With r2SCAN+rVV10, we obtain for rhombohedral B3N3H3F3 in R-3c, No. 167 a hydrostatic pressure coefficient of the energy gap of 107 meV/GPa, a theoretical hydrostatic deformation potential of the gap (dE_g/dlnV) of -1.74 eV, a theoretical derivative of the smallest direct gap with respect to ln V of -1.76 eV and a bulk modulus of elasticity of 16.2 GPa. With r2SCAN, we obtain for tetragonal Ba8Hf3Sb4O24 in I4/mmm, No. 139 a hydrostatic pressure coefficient of the energy gap of 69.4 meV/GPa, a theoretical hydrostatic deformation potential of the gap (dE_g/dlnV) of -9.76 eV and a bulk modulus of elasticity of 141 GPa. With r2SCAN+U, we obtain for tetragonal FeV2O4 in I41/a, No. 88 a hydrostatic pressure coefficient of the energy gap of -14.8 meV/GPa, a theoretical hydrostatic deformation potential of the gap (dE_g/dlnV) of 2.71 eV, a theoretical derivative of the smallest direct gap with respect to ln V of 2.56 eV, a volume dependence of the magnetic moment, ∂ln m/∂ln V of 0.19 and a bulk modulus of elasticity of 183 GPa. Calculations on C14H16CdN2O6S in C2/c with r2SCAN+rVV10 yield a hydrostatic pressure coefficient of the energy gap of -26.7 meV/GPa, a theoretical hydrostatic deformation potential of the gap (dE_g/dlnV) of 0.55 eV, a theoretical derivative of the smallest direct gap with respect to ln V of 0.55 eV and a bulk modulus of elasticity of 20.6 GPa. With r2SCAN, we obtain for monoclinic K2NdP5O15 in Cc, No. 9 (remark: 4f levels left out) a hydrostatic pressure coefficient of the energy gap of 68.4 meV/GPa, a theoretical hydrostatic deformation potential of the gap (dE_g/dlnV) of -3.55 eV, a theoretical derivative of the smallest direct gap with respect to ln V of -3.11 eV and a bulk modulus of elasticity of 51.9 GPa. Calculations on triclinic C10H8N2O4S in P-1, No. 2 with r2SCAN+rVV10 yield a hydrostatic pressure coefficient of the energy gap of -129 meV/GPa, a theoretical hydrostatic deformation potential of the gap (dE_g/dlnV) of 2.04 eV, a theoretical derivative of the smallest direct gap with respect to ln V of 1.62 eV and a bulk modulus of elasticity of 15.8 GPa. Calculations on monoclinic Sb3O4F in P2/c, No. 13 with r2SCAN yield a hydrostatic pressure coefficient of the energy gap of -87.7 meV/GPa, a theoretical hydrostatic deformation potential of the gap (dE_g/dlnV) of 2.94 eV, a theoretical derivative of the smallest direct gap with respect to ln V of 3.52 eV and a bulk modulus of elasticity of 33.5 GPa. With r2SCAN+U, we obtain for monoclinic CuNiO2 in C2/m, No. 12 a hydrostatic pressure coefficient of the energy gap of -6.8 meV/GPa, a theoretical hydrostatic deformation potential of the gap (dE_g/dlnV) of 1.11 eV, a theoretical derivative of the smallest direct gap with respect to ln V of 0.26 eV, a volume dependence of the magnetic moment, ∂ln m/∂ln V of 0.22 and a bulk modulus of elasticity of 162 GPa. With r2SCAN, we obtain for rhombohedral CaGa2P2 in R-3m, No. 166 a hydrostatic pressure coefficient of the energy gap of -41.7 meV/GPa, a theoretical hydrostatic deformation potential of the gap (dE_g/dlnV) of 2.96 eV, a theoretical derivative of the smallest direct gap with respect to ln V of -5.68 eV and a bulk modulus of elasticity of 71.1 GPa. With r2SCAN, we obtain for La6CrSn2S14 in P1 a hydrostatic pressure coefficient of the energy gap of -7.6 meV/GPa, a theoretical hydrostatic deformation potential of the gap (dE_g/dlnV) of 0.44 eV, a theoretical derivative of the smallest direct gap with respect to ln V of 0.24 eV, a volume dependence of the magnetic moment, ∂ln m/∂ln V of 0.06 and a bulk modulus of elasticity of 57.7 GPa. Calculations on cubic TiFeRuSi in F-43m, No. 216 with r2SCAN yield a hydrostatic pressure coefficient of the energy gap of -4.7 meV/GPa, a theoretical hydrostatic deformation potential of the gap (dE_g/dlnV) of 1.18 eV, a theoretical derivative of the smallest direct gap with respect to ln V of -1.12 eV and a bulk modulus of elasticity of 254 GPa. Calculations on tetragonal Ba2NiF6 in I4/mmm, No. 139 with r2SCAN+U yield a hydrostatic pressure coefficient of the energy gap of -7.6 meV/GPa, a theoretical hydrostatic deformation potential of the gap (dE_g/dlnV) of 0.52 eV, a theoretical derivative of the smallest direct gap with respect to ln V of 0.30 eV, a volume dependence of the magnetic moment, ∂ln m/∂ln V of 0.02 and a bulk modulus of elasticity of 68.2 GPa.